Computed values

- K2ThS3 (#12), temperature: 600, carriers: electrons, doping: 19: AMSET, without screening, in r²SCAN with spin-orbit coupling electron mobility at 600 K (AMSET) 2 cm² V⁻¹ s⁻¹, Seebeck coefficient calculated with AMSET at 600 K and an electron concentration of 10¹⁹ cm⁻³ -456 μV K⁻¹, maximum n-type power factor at 600 K (AMSET) 2.9 μW/(cm K²)
- CuFeO3 (#148), gap: HSE06, wavelength: 589, thickness: 200: r²SCAN+U with independent particles and HSE06's gap spread in the absorption edge across light polarizations 0.03 eV, α(589 nm) 26.77 per μm, maximum theoretical power conversion efficiency (PCE) of a solar absorber layer 200 nm thick 24.8 %, high-frequency dielectric constant ε_∞ in the independent-particle approximation 9.92
- Hg5Pb (111) (#59): r²SCAN+rVV10 surface energy σ 0.51 J m-2
- Bi2MnScO6 (C2/c): r²SCAN shear modulus of elasticity 61 GPa, tensile modulus 152 GPa
- PtTiO3 (#2): r²SCAN+U lattice thermal conductivity along the a axis at 300 K from the Boltzmann transport equation with r2SCAN+U 7.26 W m⁻¹ K⁻¹, lattice thermal conductivity along the b axis at 300 K (BTE, r2SCAN+U) 4.85 W m⁻¹ K⁻¹, κ_L along c at 300 K (r2SCAN+U, phonon BTE) 6.40 W m⁻¹ K⁻¹, maximum directional κ_L at 300 K from the r2SCAN+U phonon Boltzmann transport equation 8.97 W m⁻¹ K⁻¹, thermal-conductivity-weighted median phonon mean free path Λ_50 at 300 K (Boltzmann transport, r2SCAN with Hubbard U) 45.4 nm, average κ_L at 300 K without isotope scattering (r2SCAN+U, phonon BTE) 7.33 W m⁻¹ K⁻¹
- Sr3LaSi8 (#115): r²SCAN theoretical density 3.84 g/cm³, ΔE vs. competing phases 3 meV per atom, cohesive energy per atom 4.38 eV atom⁻¹, electronic DOS g(E_F) 0.26 per eV per atom
- ordered ZnSe0.25S0.75 (#160): r²SCAN calculated smallest direct gap 2.14 eV
- BaGe7N10 (Pc): r²SCAN shear modulus of elasticity 72 GPa, tensile modulus 182 GPa
- Ca3Rh4Ga4 (#217): r²SCAN theoretical density 6.15 g/cm³, ΔE vs. competing phases 31 meV per atom, cohesive energy per atom 4.32 eV atom⁻¹, electronic DOS g(E_F) 0.30 per eV per atom
- orthorhombic perovskite CaHfO3: HSE06 volume 12.7 A^3/atom
- FePS (#14): r²SCAN κ_ph,a (300 K, r2SCAN BTE) 61.86 W m⁻¹ K⁻¹, BTE-calculated b-direction phonon thermal conductivity κ_ph at 300 K in r2SCAN 64.25 W m⁻¹ K⁻¹, κ_ph ∥ c (300 K, BTE, r2SCAN) 65.76 W m⁻¹ K⁻¹, thermal-conductivity-weighted median phonon mean free path at 300 K from r2SCAN BTE calculations 76.7 nm, lattice contribution to the thermal conductivity at 300 K (directional average, single isotope per element, r2SCAN + BTE) 67.57 W m⁻¹ K⁻¹, r2SCAN BTE 4ph share of heat-carrying phonon scattering at T = 300 K 4.7 %
- melilite-type Er2Be2SiO7: r²SCANh ΔE_f -3.51 eV atom⁻¹
- beta-W-type Nb3In (100): r²SCAN surface energy σ 1.98 J m-2
- CaV3O8 (C2/m): HSE06, on the structure from r²SCAN+U ion-clamped dielectric constant 4.25
- Ag4ZnIn (C2/m): r²SCAN magnetic moment 0.00 μB/atom
- Mg2Ru3O8 (#12): r²SCAN maximum magnetic moment on an individual atom 1.21 μ_B, saturation magnetisation μ_0M_s 0.00 T, energy gain of the FM state over the most stable alternative spin configuration -29 meV per magnetic atom